rhombohedral Sr2InRh3O8 [R3m]
functional: r2SCAN
me*: 1.07 m₀

trigonal CaCd2Sb2 [P-3m1], under 6 GPa
functional: r2SCAN
remark: without LO-TO splitting
maximum zone-center phonon frequency (no LO-TO splitting): 194 cm-1

LaYV2O8 [I-4]
functional: SOGGA
V/N: 12.3 Å³/atom

trigonal In2AlN3 [P3m1], (0001) plane strained biaxially by -2%
functional: PET-MAD-S 1.6 (machine-learned potential)
V/N: 13.4 Å³/atom

monoclinic Y2VFeO2Se4 [C2/m]
functional: HSE06
magnetic moment per atom: 0.30 μB/atom

tetragonal Ta3In [P4/mmm], (100) plane strained biaxially by +2.4%
functional: MS2
density of states within about 0.2 eV of the Fermi energy: 0.562 states/eV per atom
mean magnitude of the group velocity on the Fermi surface: 3.607 10⁵ m/s
strain energy: 14.88 meV per atom
direction-averaged in-plane stress σip (positive for tension): 5.237 GPa

tetragonal Ba2Mg [I4/mmm]
functional: vdW-DF2
remark: without LO-TO splitting
maximum zone-center phonon frequency (no LO-TO splitting): 140 cm-1

hexagonal HgInSe [P-6m2]
functional: r2SCAN
remark: doubtful
length of lattice vector c: 14.23 Å